Computed values

Calculations on the Be_Ge defect in rhombohedral GeTe (in the growth that favours it most, with chemical potentials relative to the elements of -0.84 eV for Be and 0 eV for Ge) with r²SCAN+rVV10 with HSE06 band edges (remark: the defect may not keep this charge in a larger cell; not checked against measurements) yield a formation energy at the VBM for charge state -1 of 1.87 eV.

Calculations on pivalic acid adsorbed on a-Si3N4 with 4.3 NH2/nm² and 4.3 NH/nm² (1.16 nm² cell, gas at 10 Pa) with transition-state theory on rev-vdW-DF2//r²SCAN+rVV10 (remark: not checked against measurements; one patch of a glass that a learned potential made; the slab has a lower form) yield a log10 of the fractional coverage of physisorbed or chemisorbed intact molecules in equilibrium with the gas at 250 °C, not counting reactions of -4.6.

Calculations on the gas-phase ion-pair formation e⁻ + GeH2F → GeH2⁺ (as loosely held pieces) + F⁻ + e⁻ with B2GP-PLYP-D3(BJ)//ωB97X-D3(BJ) (remark: not checked against measurements) yield a thermochemical threshold E_th(0 K) of 9.63 eV.

With r²SCAN + T-matrix and Boltzmann transport, we obtain for the Br_C defect in 3C-CSi [F-43m] (charge +3, no free-carrier scattering, 1e20 defects/cm³) (remark: this method missed its lab check on dopants that give free carriers; may not be converged in the phonon mesh) a LTC at 300 K with the defect modelled solely by its mass difference ΔM of 229 W/mK.

Calculations on O interstitial in amorphous In-Ga-Zn-O (In:Ga:Zn = 4:2:3) (at a site where it rests at charge 0 as a peroxide ion, with O bonded to In at 2.12 Å, In at 2.20 Å, In at 2.55 Å, and O bonded to Zn at 1.94 Å, In at 2.18 Å, Ga at 2.23 Å) with HSE06 (relaxed in HSE06) (remark: a learned potential made the glass; not checked against measurements, and a related check on crystals missed; one site in one model; includes a lasting rearrangement of the glass) yield a transition level ε(−/0) measured down from the CBM of 0.41 eV, a transition level ε(2−/−) measured down from the CBM of 1.29 eV, a transition level ε(2−/0) measured from the VBM of 1.54 eV, a transition level ε(−/0) measured from the VBM of 1.98 eV and a transition level ε(2−/−) measured from the VBM of 1.10 eV.

With GGA-PBEsol, we obtain for the 180° DW parallel to (11-20) in R3c LiTaO3 (the Y wall, at -2% biaxial strain across the polar axis) a DW width 2ξ from tanh fit of 2.8 angstrom.

Calculations on the gas-phase dissociative electron attachment e⁻ + SeMe(NHMe) → Se(NHMe)⁻ + CH3 with CCSD(T)//ωB97X-D3(BJ) (remark: not checked against measurements) yield a thermochemical threshold E_th(0 K) of 0.86 eV.

With scalar-relativistic PBE0, we obtain for an isolated pair of neutral Cr and Rb atoms (lowest electronic state found, relative to the separate atoms) (remark: not checked against measurements) a pair interaction energy at an interatomic distance of 2 Å of 2.774 eV, a pair interaction energy at an interatomic distance of 2.2 Å of 1.360 eV, a pair interaction energy at an interatomic distance of 2.4 Å of 0.555 eV, a pair interaction energy at an interatomic distance of 2.6 Å of 0.062 eV and a pair interaction energy at an interatomic distance of 2.8 Å of -0.244 eV.